r2SCAN gives MgZn4In (F-43m, no. 216) a mean Bader atomic volume of magnesium of 6.8 Å^3, a mean Bader atomic volume of zinc of 17.8 Å^3 and a mean Bader atomic volume of indium of 23.9 Å^3.
r2SCAN gives SrZn2GaSi (I4mm, no. 107) a mean Bader atomic volume of strontium of 18.4 Å^3, a mean Bader atomic volume of zinc of 17.2 Å^3, a mean Bader atomic volume of gallium of 21.1 Å^3 and a mean Bader atomic volume of silicon of 23.4 Å^3.
r2SCAN predicts that AcMg2H7 (P41212, no. 92) has a mean Bader atomic volume of actinium of 22.6 Å^3, a mean Bader atomic volume of magnesium of 5.6 Å^3 and a mean Bader atomic volume of hydrogen of 9.8 Å^3.
r2SCAN+rVV10 gives Y6Sb5Te (C2/m, no. 12) a mean Bader atomic volume of yttrium of 16.8 Å^3, a mean Bader atomic volume of antimony of 42.2 Å^3 and a mean Bader atomic volume of tellurium of 41.3 Å^3.